Simulation summary

Compound & Case & Method & Result \\
\hline
[Ru(NH3)5(OH)]²⁺ dissolved in water & spin-1/2 octahedral complex & B3LYP-D4/C-PCM with 12 explicit outer waters & mean bond length from Ru to ammonia 2.124 Å; mean bond length from Ru to hydroxide 2.013 Å; number of hydrogen bonds donated to the outer waters 10; number of hydrogen bonds accepted from the outer waters 2 \\
[Ru(NH3)2(H2O)4]²⁺ dissolved in water & octahedral, S = 0 & B3LYP-D4/C-PCM with 12 explicit outer waters & mean bond length from Ru to ammonia 2.108 Å; mean bond length from Ru to water 2.180 Å; number of hydrogen bonds donated to the outer waters 11; number of hydrogen bonds accepted from the outer waters 3 \\
[Ru(NH3)3(OH)(H2O)2]⁺(aq) & octahedral, S = 0 & B3LYP-D4/C-PCM with 12 explicit outer waters & mean bond length from Ru to ammonia 2.137 Å; mean bond length from Ru to hydroxide 2.131 Å; mean bond length from Ru to water 2.206 Å; number of hydrogen bonds donated to the outer waters 8; number of hydrogen bonds accepted from the outer waters 4 \\
[Ru(NH3)5(H2O)]3+ cation in aqueous media & spin-1/2 octahedral complex & B3LYP-D4/C-PCM with 12 explicit outer waters & mean bond length from Ru to ammonia 2.113 Å; mean bond length from Ru to water 2.077 Å; number of hydrogen bonds donated to the outer waters 12; number of hydrogen bonds accepted from the outer waters 1 \\